We ran PBEsol + Boltzmann transport on fcc Ir(111) roughened by a half-monolayer strip of its own atoms between two straight steps (steps about 14.1 Å apart, 77 Å² surface cell) (remark: the same calculation in r2SCAN missed its lab check) and found that its fraction of drift momentum lost in surface scattering, 1 - p (0 if specular) is 0.739, its thickness-normalized surface resistivity contribution, Δρ·t per surface, thick film, current-direction average is 4.34 μΩ cm nm, its product of film thickness and extra resistivity from each surface of a thick film, in the [10-1] direction along the step edges is 3.66 μΩ cm nm and its per-surface coefficient of the 1/thickness term in thick-film resistivity along [1-21], across the steps is 5.03 μΩ cm nm. When C54 TiSi2(001) with one adsorbed Cl atom per cell (157 Å² surface cell, with a the shortest axis and c the longest) is calculated with PBEsol + Boltzmann transport (remark: the same calculation in r2SCAN missed its lab check on pure metals; the bare face reconstructs in this cell), the fraction of drift momentum lost in surface scattering, 1 - p (0 if specular) is 0.440, the thickness-normalized surface resistivity contribution, Δρ·t per surface, thick film, current-direction average is 7.26 μΩ cm nm, the resistivity increase due to surface scattering times film thickness, per surface, for thick films carrying current along [100] is 7.23 μΩ cm nm, the resistivity increase due to surface scattering times film thickness, per surface, for thick films carrying current along [010] is 7.28 μΩ cm nm, the diffuse scattering cross-section per defect, σ_diff is 30.5 Å² and the Δ(ρd) at 1 defect/nm², relative to the clean surface is 5.03 μΩ cm nm. We ran PBEsol + Boltzmann transport on bcc W(100) with one surface W vacancy per cell (161 Å² surface supercell) (remark: the same calculation in r2SCAN missed its lab check; the bare face reconstructs in this cell) and found that its fraction of drift momentum lost in surface scattering, 1 - p (0 if specular) is 0.660, its one surface's contribution to (ρ − ρ_0)d in a thick film is 11.42 μΩ cm nm, its diffuse scattering cross-section per defect, σ_diff is 28.9 Å² and its Δ(ρd) at 1 defect/nm², relative to the clean surface is 5.00 μΩ cm nm. When the (111) face of face-centered cubic aluminum with a periodic array of hydrogen adatoms (one per primitive surface mesh) ((1×1) surface cell) is calculated with r2SCAN + Boltzmann transport (remark: this method missed its lab check; the layer's order was imposed; the layer has no moiré or disorder to scatter from), the fraction of drift momentum lost in surface scattering, 1 - p (0 if specular) is 0.999 and the one surface's contribution to (ρ − ρ_0)d in a thick film is 9.46 μΩ cm nm. When face-centered cubic Rh(100) with a 0.5 ML homoepitaxial adlayer of randomly occupied lattice sites (2-sample average, 116 Å² lateral cell) is calculated with PBEsol + Boltzmann transport (remark: the same calculation in r2SCAN missed its lab check), the fraction of drift momentum lost in surface scattering, 1 - p (0 if specular) is 0.853 and the one surface's contribution to (ρ − ρ_0)d in a thick film is 5.72 μΩ cm nm. When hcp Ru(11-21) with a flat, clean surface (primitive surface cell) is calculated with PBEsol + Boltzmann transport (remark: the same calculation in r2SCAN missed its lab check), the fraction of drift momentum lost in surface scattering, 1 - p (0 if specular) is 0.652, the thickness-normalized surface resistivity contribution, Δρ·t per surface, thick film, current-direction average is 5.66 μΩ cm nm, the resistivity increase due to surface scattering times film thickness, per surface, for thick films carrying current along [1-100] is 7.33 μΩ cm nm, the resistivity increase due to surface scattering times film thickness, per surface, for thick films carrying current along [11-2-6] is 3.98 μΩ cm nm, the fraction of drift momentum lost in electron scattering, 1 - p, before relaxation (0 if specular) is 0.628 and the resistivity increase due to surface scattering times film thickness, per surface, for thick films with specularity set to zero is 8.69 μΩ cm nm. We ran PBEsol + SOC + Boltzmann transport on bcc W(110) under a thin melt-quenched Ta layer (28 atoms/nm² layer, averaged over 2 samples, 114 Å² surface cell) (remark: the same calculation in r2SCAN missed its lab check; a learned potential made the layer; so thin a layer can crystallize, which makes the result depend on the cell; the samples are probably one ordered structure) and found that its fraction of drift momentum lost in surface scattering, 1 - p (0 if specular) is 0.036, its thickness-normalized surface resistivity contribution, Δρ·t per surface, thick film, current-direction average is 0.57 μΩ cm nm, its resistivity increase due to surface scattering times film thickness, per surface, for thick films carrying current along [001] is 0.22 μΩ cm nm and its resistivity increase due to surface scattering times film thickness, per surface, for thick films carrying current along [1-10] is 0.93 μΩ cm nm. We ran r2SCAN + Boltzmann transport on fcc Al(111) under a monolayer of hexagonal BN (111 Å² surface supercell) (remark: this method missed its lab check) and found that its fraction of drift momentum lost in surface scattering, 1 - p (0 if specular) is 0.477 and its one surface's contribution to (ρ − ρ_0)d in a thick film is 4.52 μΩ cm nm. We ran PBEsol + Boltzmann transport on Ta adatom on fcc Cu(111), one per surface cell (89 Å² surface supercell) (remark: the same calculation in r2SCAN missed its lab check; a lower electronic state was found but not used) and found that its fraction of drift momentum lost in surface scattering, 1 - p (0 if specular) is 0.719, its one surface's contribution to (ρ − ρ_0)d in a thick film is 8.31 μΩ cm nm, its diffuse scattering cross-section per defect, σ_diff is 45.9 Å² and its Δ(ρd) at 1 defect/nm², relative to the clean surface is 5.30 μΩ cm nm. When the rough (110) surface of CsCl-type IrAl with 0.25 ML of self-adatoms on random lattice sites (2-sample average, 101 Å² lateral cell) is calculated with PBEsol + SOC + Boltzmann transport (remark: the same calculation in r2SCAN missed its lab check on pure metals; a wider cell would probably scatter more), the fraction of drift momentum lost in surface scattering, 1 - p (0 if specular) is 0.424, the thickness-normalized surface resistivity contribution, Δρ·t per surface, thick film, current-direction average is 18.40 μΩ cm nm, the resistivity increase due to surface scattering times film thickness, per surface, for thick films carrying current along [001] is 16.46 μΩ cm nm and the resistivity increase due to surface scattering times film thickness, per surface, for thick films carrying current along [1-10] is 20.26 μΩ cm nm. When Al-terminated CsCl-type NiAl(111) with one adsorbed F atom per cell (128 Å² surface cell) is calculated with LAK + Boltzmann transport (remark: the same calculation in r2SCAN missed its lab check on pure metals), the fraction of drift momentum lost in surface scattering, 1 - p (0 if specular) is 0.748, the one surface's contribution to (ρ − ρ_0)d in a thick film is 11.87 μΩ cm nm, the diffuse scattering cross-section per defect, σ_diff is -3.9 Å² and the Δ(ρd) at 1 defect/nm², relative to the clean surface is -0.62 μΩ cm nm. We ran r2SCAN + Boltzmann transport on L12 Al3Zr(111) roughened by a half-monolayer strip of its own atoms between two straight steps (steps about 15.0 Å apart, 174 Å² surface cell) (remark: this method missed its lab check on pure metals) and found that its fraction of drift momentum lost in surface scattering, 1 - p (0 if specular) is 0.631, its thickness-normalized surface resistivity contribution, Δρ·t per surface, thick film, current-direction average is 11.08 μΩ cm nm, its product of film thickness and extra resistivity from each surface of a thick film, in the [10-1] direction along the step edges is 9.38 μΩ cm nm and its per-surface coefficient of the 1/thickness term in thick-film resistivity along [1-21], across the steps is 12.76 μΩ cm nm. When CsCl-type ScAl(110) capped with a thin melt-quenched SiO₂ layer (40 atoms/nm² layer, averaged over 2 samples, 128 Å² surface cell) is calculated with PBEsol + Boltzmann transport (remark: the same calculation in r2SCAN missed its lab check on pure metals; a learned potential made the layer; the bare face reconstructs in this cell), the fraction of drift momentum lost in surface scattering, 1 - p (0 if specular) is 0.450, the thickness-normalized surface resistivity contribution, Δρ·t per surface, thick film, current-direction average is 17.07 μΩ cm nm, the resistivity increase due to surface scattering times film thickness, per surface, for thick films carrying current along [001] is 15.61 μΩ cm nm and the resistivity increase due to surface scattering times film thickness, per surface, for thick films carrying current along [1-10] is 18.47 μΩ cm nm. We ran PBEsol + SOC + Boltzmann transport on I4/mmm Pt2Si(112) with a flat, clean surface (137 Å² surface supercell) (remark: the same calculation in r2SCAN missed its lab check on pure metals) and found that its fraction of drift momentum lost in surface scattering, 1 - p (0 if specular) is 0.813, its thickness-normalized surface resistivity contribution, Δρ·t per surface, thick film, current-direction average is 25.32 μΩ cm nm, its resistivity increase due to surface scattering times film thickness, per surface, for thick films carrying current along [11-1] is 21.59 μΩ cm nm, its resistivity increase due to surface scattering times film thickness, per surface, for thick films carrying current along [1-10] is 29.07 μΩ cm nm, its fraction of drift momentum lost in electron scattering, 1 - p, before relaxation (0 if specular) is 0.799 and its resistivity increase due to surface scattering times film thickness, per surface, for thick films with specularity set to zero is 31.13 μΩ cm nm. When flat, uncontaminated (010) face of C49 HfSi₂ with Si as the outermost layer ((Hf) subsurface layer 2.10 Å below the top layer as cut, p(1×1) cell) is calculated with r2SCAN + Boltzmann transport (remark: this method missed its lab check on pure metals), the fraction of drift momentum lost in surface scattering, 1 - p (0 if specular) is 0.044, the thickness-normalized surface resistivity contribution, Δρ·t per surface, thick film, current-direction average is 0.99 μΩ cm nm, the resistivity increase due to surface scattering times film thickness, per surface, for thick films carrying current along [001] is 0.12 μΩ cm nm, the resistivity increase due to surface scattering times film thickness, per surface, for thick films carrying current along [100] is 1.87 μΩ cm nm, the fraction of drift momentum lost in electron scattering, 1 - p, before relaxation (0 if specular) is 0.032 and the resistivity increase due to surface scattering times film thickness, per surface, for thick films with specularity set to zero is 22.67 μΩ cm nm. We ran LAK + Boltzmann transport on fluorite AuAl2(110) with a flat, clean surface (153 Å² surface supercell) (remark: the same calculation in r2SCAN missed its lab check on pure metals; the bare face reconstructs in this cell) and found that its fraction of drift momentum lost in surface scattering, 1 - p (0 if specular) is 0.281, its thickness-normalized surface resistivity contribution, Δρ·t per surface, thick film, current-direction average is 5.00 μΩ cm nm, its resistivity increase due to surface scattering times film thickness, per surface, for thick films carrying current along [1-10] is 3.48 μΩ cm nm, its resistivity increase due to surface scattering times film thickness, per surface, for thick films carrying current along [001] is 6.52 μΩ cm nm, its fraction of drift momentum lost in electron scattering, 1 - p, before relaxation (0 if specular) is 0.215 and its resistivity increase due to surface scattering times film thickness, per surface, for thick films with specularity set to zero is 17.77 μΩ cm nm. When D022 Al3Ti(112) with 8.2 O atoms per nm², deposited at random and annealed (mean of 2 samples, 110 Å² surface cell) is calculated with LAK + Boltzmann transport (remark: the same calculation in r2SCAN missed its lab check on pure metals), the fraction of drift momentum lost in surface scattering, 1 - p (0 if specular) is 0.938, the thickness-normalized surface resistivity contribution, Δρ·t per surface, thick film, current-direction average is 23.69 μΩ cm nm, the resistivity increase due to surface scattering times film thickness, per surface, for thick films carrying current along [11-1] is 29.21 μΩ cm nm and the resistivity increase due to surface scattering times film thickness, per surface, for thick films carrying current along [1-10] is 18.19 μΩ cm nm. We ran PBEsol + Boltzmann transport on Mo/Si-terminated A15 Mo3Si(100) with one adsorbed Cl atom per cell (95 Å² surface cell) (remark: the same calculation in r2SCAN missed its lab check on pure metals) and found that its fraction of drift momentum lost in surface scattering, 1 - p (0 if specular) is 0.345, its thickness-normalized surface resistivity contribution, Δρ·t per surface, thick film, current-direction average is 6.85 μΩ cm nm, its thickness times the resistivity added by one surface of a thick film, for current along whichever of two perpendicular surface axes is less resistive is 6.73 μΩ cm nm, its surface-scattering resistivity contribution times thickness, per surface of a thick film, with current along the more resistive of two perpendicular in-plane directions is 6.97 μΩ cm nm, its diffuse scattering cross-section per defect, σ_diff is 21.6 Å² and its Δ(ρd) at 1 defect/nm², relative to the clean surface is 4.28 μΩ cm nm. When bcc Mo(110) with a single N adatom per supercell (112 Å² surface supercell) is calculated with PBEsol + Boltzmann transport (remark: the same calculation in r2SCAN missed its lab check), the fraction of drift momentum lost in surface scattering, 1 - p (0 if specular) is 0.404, the thickness-normalized surface resistivity contribution, Δρ·t per surface, thick film, current-direction average is 4.15 μΩ cm nm, the resistivity increase due to surface scattering times film thickness, per surface, for thick films carrying current along [001] is 4.68 μΩ cm nm, the resistivity increase due to surface scattering times film thickness, per surface, for thick films carrying current along [1-10] is 3.61 μΩ cm nm, the diffuse scattering cross-section per defect, σ_diff is 33.3 Å² and the Δ(ρd) at 1 defect/nm², relative to the clean surface is 3.41 μΩ cm nm. We ran LAK + Boltzmann transport on clean Si-terminated NiSi(100) surface (MnP-type structure) ((Si) subsurface layer 0.73 Å below the top layer as cut, p(1×1) cell) (remark: the same calculation in r2SCAN missed its lab check on pure metals) and found that its fraction of drift momentum lost in surface scattering, 1 - p (0 if specular) is 0.330, its thickness-normalized surface resistivity contribution, Δρ·t per surface, thick film, current-direction average is 7.82 μΩ cm nm, its resistivity increase due to surface scattering times film thickness, per surface, for thick films carrying current along [010] is 9.78 μΩ cm nm, its resistivity increase due to surface scattering times film thickness, per surface, for thick films carrying current along [001] is 5.87 μΩ cm nm, its fraction of drift momentum lost in electron scattering, 1 - p, before relaxation (0 if specular) is 0.424 and its resistivity increase due to surface scattering times film thickness, per surface, for thick films with specularity set to zero is 23.66 μΩ cm nm. We ran PBEsol + Boltzmann transport on Al-terminated CsCl-type NiAl(111) under a thin melt-quenched Al2O3 layer (51 atoms/nm² layer, averaged over 2 samples, 128 Å² surface cell) (remark: the same calculation in r2SCAN missed its lab check on pure metals; a learned potential made the layer) and found that its fraction of drift momentum lost in surface scattering, 1 - p (0 if specular) is 0.801 and its one surface's contribution to (ρ − ρ_0)d in a thick film is 12.54 μΩ cm nm. When P21/m AuAl(010) with one adsorbed H atom per cell (160 Å² surface cell, cell with β = 92°) is calculated with LAK + Boltzmann transport (remark: the same calculation in r2SCAN missed its lab check on pure metals; a wider cell would probably scatter more), the fraction of drift momentum lost in surface scattering, 1 - p (0 if specular) is 0.330, the thickness-normalized surface resistivity contribution, Δρ·t per surface, thick film, current-direction average is 6.72 μΩ cm nm, the resistivity increase due to surface scattering times film thickness, per surface, for thick films carrying current along [100] is 9.40 μΩ cm nm, the added resistivity times thickness per surface of a thick film (current perpendicular to [100]) is 4.07 μΩ cm nm, the diffuse scattering cross-section per defect, σ_diff is 15.3 Å² and the Δ(ρd) at 1 defect/nm², relative to the clean surface is 3.12 μΩ cm nm. We ran r2SCAN + Boltzmann transport on CsCl-type RhAl(110) surface with an annealed, randomly deposited Cl coverage of 4.0 nm⁻² (2-sample average, 100 Å² lateral cell) (remark: this method missed its lab check on pure metals; a wider cell would probably scatter more) and found that its fraction of drift momentum lost in surface scattering, 1 - p (0 if specular) is 0.367, its thickness-normalized surface resistivity contribution, Δρ·t per surface, thick film, current-direction average is 10.38 μΩ cm nm, its resistivity increase due to surface scattering times film thickness, per surface, for thick films carrying current along [001] is 12.42 μΩ cm nm and its resistivity increase due to surface scattering times film thickness, per surface, for thick films carrying current along [1-10] is 8.38 μΩ cm nm. We ran LAK + Boltzmann transport on O adsorbed on Al-terminated RuAl(100) (CsCl structure, one adatom per cell) (142 Å² surface supercell) (remark: the same calculation in r2SCAN missed its lab check on pure metals; a wider cell would probably scatter more) and found that its fraction of drift momentum lost in surface scattering, 1 - p (0 if specular) is 0.174, its one surface's contribution to (ρ − ρ_0)d in a thick film is 1.43 μΩ cm nm, its diffuse scattering cross-section per defect, σ_diff is 22.8 Å² and its Δ(ρd) at 1 defect/nm², relative to the clean surface is 1.87 μΩ cm nm. When CsCl-type RhAl(110) capped with a thin melt-quenched SiO₂ layer (39 atoms/nm² layer, averaged over 2 samples, 100 Å² surface cell) is calculated with LAK + Boltzmann transport (remark: the same calculation in r2SCAN missed its lab check on pure metals; a learned potential made the layer; a wider cell would probably scatter more), the fraction of drift momentum lost in surface scattering, 1 - p (0 if specular) is 0.264, the thickness-normalized surface resistivity contribution, Δρ·t per surface, thick film, current-direction average is 7.73 μΩ cm nm, the resistivity increase due to surface scattering times film thickness, per surface, for thick films carrying current along [001] is 7.95 μΩ cm nm and the resistivity increase due to surface scattering times film thickness, per surface, for thick films carrying current along [1-10] is 7.70 μΩ cm nm. We ran r2SCAN + Boltzmann transport on fcc Ir(110) under a thin melt-quenched TiN layer (layer of 45 atoms per nm², mean of 2 samples, 125 Å² surface cell) (remark: this method missed its lab check; a learned potential made the layer; so thin a layer can crystallize, which makes the result depend on the cell) and found that its fraction of drift momentum lost in surface scattering, 1 - p (0 if specular) is 0.658, its thickness-normalized surface resistivity contribution, Δρ·t per surface, thick film, current-direction average is 4.59 μΩ cm nm, its resistivity increase due to surface scattering times film thickness, per surface, for thick films carrying current along [1-10] is 3.66 μΩ cm nm and its resistivity increase due to surface scattering times film thickness, per surface, for thick films carrying current along [001] is 5.52 μΩ cm nm. We ran PBEsol + Boltzmann transport on Si-terminated fluorite-type CoSi₂(111) with one Ta adatom per surface cell (cleaved so that the top layer lies 0.77 Å above the next layer, (Co), surface cell of 147 Å²) (remark: the same calculation in r2SCAN missed its lab check on pure metals) and found that its fraction of drift momentum lost in surface scattering, 1 - p (0 if specular) is 0.670, its one surface's contribution to (ρ − ρ_0)d in a thick film is 12.44 μΩ cm nm, its diffuse scattering cross-section per defect, σ_diff is 49.2 Å² and its Δ(ρd) at 1 defect/nm², relative to the clean surface is 9.15 μΩ cm nm. We ran LAK + Boltzmann transport on Si-terminated fluorite NiSi2(111) under a thin melt-quenched Ru layer (adlayer density 30 atoms/nm², ensemble average of 2 samples, crystal truncated with its outer layer 0.78 Å above the (Ni) layer directly beneath, 2D cell area 151 Å²) (remark: the same calculation in r2SCAN missed its lab check on pure metals; a learned potential made the layer; so thin a layer can crystallize, which makes the result depend on the cell) and found that its fraction of drift momentum lost in surface scattering, 1 - p (0 if specular) is 0.727 and its one surface's contribution to (ρ − ρ_0)d in a thick film is 22.79 μΩ cm nm. We ran r2SCAN + Boltzmann transport on Al-terminated θ-CuAl2(100) with 15.6 O atoms per nm², deposited at random and annealed (mean of 2 samples, cut with its top layer 1.09 Å above the next (Al) layer, 115 Å² surface cell) (remark: this method missed its lab check on pure metals; the bare face reconstructs in this cell) and found that its fraction of drift momentum lost in surface scattering, 1 - p (0 if specular) is 0.714, its thickness-normalized surface resistivity contribution, Δρ·t per surface, thick film, current-direction average is 10.41 μΩ cm nm, its resistivity increase due to surface scattering times film thickness, per surface, for thick films carrying current along [001] is 9.55 μΩ cm nm and its resistivity increase due to surface scattering times film thickness, per surface, for thick films carrying current along [010] is 11.28 μΩ cm nm. When fcc Ir(110) under a thin melt-quenched SiO2 layer (layer of 38 atoms per nm², mean of 2 samples, 125 Å² surface cell) is calculated with r2SCAN + Boltzmann transport (remark: this method missed its lab check; a learned potential made the layer), the fraction of drift momentum lost in surface scattering, 1 - p (0 if specular) is 0.783, the thickness-normalized surface resistivity contribution, Δρ·t per surface, thick film, current-direction average is 5.47 μΩ cm nm, the resistivity increase due to surface scattering times film thickness, per surface, for thick films carrying current along [1-10] is 4.36 μΩ cm nm and the resistivity increase due to surface scattering times film thickness, per surface, for thick films carrying current along [001] is 6.58 μΩ cm nm. We ran PBEsol + Boltzmann transport on MnP-type NiSi(010) under a monolayer of hexagonal BN (114 Å² surface supercell) (remark: the same calculation in r2SCAN missed its lab check on pure metals) and found that its fraction of drift momentum lost in surface scattering, 1 - p (0 if specular) is 0.388, its thickness-normalized surface resistivity contribution, Δρ·t per surface, thick film, current-direction average is 8.45 μΩ cm nm, its resistivity increase due to surface scattering times film thickness, per surface, for thick films carrying current along [100] is 5.71 μΩ cm nm and its resistivity increase due to surface scattering times film thickness, per surface, for thick films carrying current along [001] is 11.16 μΩ cm nm. When Si-terminated fluorite-type NiSi₂(111) with one Ru adatom per surface cell (cleaved so that the top layer lies 0.78 Å above the next layer, (Ni), surface cell of 151 Å²) is calculated with PBEsol + Boltzmann transport (remark: the same calculation in r2SCAN missed its lab check on pure metals), the fraction of drift momentum lost in surface scattering, 1 - p (0 if specular) is 0.568, the one surface's contribution to (ρ − ρ_0)d in a thick film is 16.09 μΩ cm nm, the diffuse scattering cross-section per defect, σ_diff is 10.6 Å² and the Δ(ρd) at 1 defect/nm², relative to the clean surface is 3.00 μΩ cm nm.